Computed values

Calculations on Ni₃O₄ (Imma) with r2SCAN+U yield a density ρ of 5.83 g/cm3, a ΔE vs. competing phases of 57 meV per atom and a DOS at the Fermi level of 0.33 per eV per atom.